Calculated properties

## thermal ALD of Ni on Ni(111) from NiCl2, then SiH4, doses: 10 Pa for 2 s then 100 Pa for 10 s, with 5 s purges
a mean-field microkinetic model on rev-vdW-DF2 (worse than guessing on published processes) results
remark: this model missed its lab check; growth may be false or begin too cold, as the functionals may put it too far downhill; some by-products' volatility is assumed; self-limited growth, with solid Ni2Si favoured; growth may be false, as a reactant would probably just condense
net GPC (Ni, 100 °C): 16 atoms/nm²